Computed values

r²SCAN+rVV10 gives the reaction PH2C(CH3)3(g) → PHC(CH3)3* + H* (dissociative adsorption; PHC(CH3)3 goes to the Ga atom and H to the As atom) at two bonded surface atoms (bare Ga and bare As) on clean GaAs(110) (1.35 nm² cell) (remark: not checked against measurements) a binding energy before reaction (negative if bound) of -1.22 eV and an energy of reaction, from isolated reactants to product of -0.62 eV.
ωB97M-V//r²SCAN+rVV10 gives the ligand transfer F* + SiCl3(CH3) → Cl* + SiFCl2(CH3), which hands Cl to a top Zr atom (originally bonded to 5 F and 3 O) on fluorine-terminated m-ZrO₂(1̄11) with a F surface density of 18.0 nm⁻² (surface unit cell of 1.33 nm²) (remark: not checked against measurements; the starting site has a lower form; the surface is metastable, as it has a lower form) an initial-state adsorption energy E_ads (negative values indicate binding) of -0.57 eV, an energy change of reaction, separated reactants to products after desorption of -0.10 eV, an energy of the adsorbed product state with respect to the separated reactants of -0.37 eV and a desorption energy (E_des) of the gas-phase product of 0.27 eV.
HSE06-D3(BJ)//r²SCAN+rVV10 predicts that the reaction C3H8(g) → CH(CH3)2* + H* (dissociative adsorption; CH(CH3)2 goes to the Al atom and H to the N atom) at two bonded surface atoms (bare Al and bare N) on bare (112̄0) face of AlN (1.07 nm² surface cell) (remark: not checked against measurements) has an initial-state adsorption energy ΔE_ads (negative if energetically favourable) of -0.65 eV and a reaction energy ΔE_r with respect to the isolated reactants of -0.73 eV.
HSE06-D3(BJ)//r²SCAN+rVV10 gives the reaction SiH2Cl2(g) + H* → SiHCl2* + H2(g) (exchange with a surface group; the two bonds swap partners) at a surface Sn atom next to Ge on hydrogen-passivated germanium (001) surface with 2×1 periodicity (surface cell area 2.56 nm²) (remark: not checked against measurements) a binding energy before reaction (negative if bound) of -0.40 eV, an energy change on going from the separated reactants to the separated products of -0.58 eV, a pre-desorption reaction energy, from separated reactants to adsorbed products of -0.66 eV and an E_des of the gaseous product of 0.08 eV.
rev-vdW-DF2//r²SCAN+rVV10 predicts that the etch step (*N)2SiF2 + ClF3(g) → (*N)SiF3 + *N(ClF2) (ClF3 breaking the Si-N back bond; once the site has reacted with 1 HF) on amorphous Si₃N₄ surface with 4.3 F/nm² and 4.3 NH/nm² (Si site with initial bond lengths Si-F 1.58, 1.58 Å and Si-N 1.72, 1.74 Å, breaking the 1.72 Å bond, 1.16 nm² cell) (remark: not checked against measurements; one patch of a glass that a learned potential made; one site of one small amorphous model; the surface is metastable, as it has a lower form) has a binding energy of the reactant to the surface (negative if bound) of -0.65 eV and a reaction energy E_rxn of product formation at the best site located, referenced to infinitely separated reactants of -2.30 eV.
rev-vdW-DF2//r²SCAN+rVV10 gives the ligand transfer F* + AlCl(CH3)2 → CH3* + AlFCl(CH3), which hands CH3 to a top Ca atom (originally bonded to 7 F) on (111)-oriented CaF₂ surface (surface unit cell of 1.52 nm²) (remark: not checked against measurements) an initial-state adsorption energy E_ads (negative values indicate binding) of -1.50 eV and an energy change of reaction, separated reactants to products after desorption of 1.21 eV.
ωB97M-V//r²SCAN+rVV10 gives the ligand transfer F* + GeCl4 → Cl* + GeFCl3, which hands Cl to a top Sc atom (originally bonded to 5 F) on ScF₃(100) at its fivefold site (surface unit cell of 1.62 nm²) (remark: not checked against measurements) an initial-state adsorption energy E_ads (negative values indicate binding) of -0.84 eV, an energy change of reaction, separated reactants to products after desorption of 0.08 eV, an energy of the adsorbed product state with respect to the separated reactants of -0.52 eV and a desorption energy (E_des) of the gas-phase product of 0.60 eV.
r²SCAN+rVV10 predicts that the etch step *Ge + *OH + HCl(g) → *Ge-Cl + H2O(g) (HCl turning OH into H2O; once the site has reacted with 1 HCl) on GeO₂(110) (rutile, P4_2/mnm, clean surface) (1.07 nm² supercell) (remark: not checked against measurements; sensitive to the slab's thickness) has a binding energy of the reactant to the surface (negative if bound) of -0.59 eV, a ΣE(isolated products) − ΣE(isolated reactants) of 1.63 eV, a reaction energy from separated reactants to separated products at the most favorable site found of 0.64 eV and an energy change on forming the adsorbed products from the separated reactants of -0.65 eV.